Simulation summary

According to HISS, the (10-10) surface of Zr3RhGa5 [P-62m] (5.7 Å film) has a workfunction of 3.97 eV.
At the DFT-r2SCAN level, a (110) slab of V5RhPt4 [P4/mmm] (t_film = 7.6 Å) shows a workfunction of 4.82 eV.
According to DFT-PBEsol, a P dopant on a Se site (next to 2 Mo and 1 Zr) in a sheet of ZrMoSe4 (1 of 24 replaced) (remark: doubtful: a missing or small moment may come from starting with too little spin, or none) has a workfunction of 5.38 eV.
According to DFT-r2SCAN, a (010) slab of FeIr3Zn2 [Cmmm] (t_film = 6.3 Å) has a workfunction of 5.05 eV.
According to DFT-PBEsol, a (110) surface slab of RhPt2Ni2Al5 (approximately 8 Å thick, indexed in the ordered unit cell, with Ir on the outermost Pt sites) has a workfunction of 4.85 eV.
According to DFT-r2SCAN, a (10-10) slab of Sc2Co3Al [P63/mmc] (t_film = 8.7 Å) (remark: doubtful) has a workfunction of 3.51 eV.
According to DFT (LDA), a (001) slab of V5Se2S2 [C2/m] (t_film = 6.4 Å) (remark: doubtful) has a workfunction of 3.93 eV.
At the DFT-PBEsol level, a (11-20) slab of TiVN [P3m1] (t_film = 4.3 Å) shows a workfunction of 3.41 eV.